Computed values

CsGeBr2Cl (space group Pmn2_1) / HSE / calculated electronic band gap 1.8 eV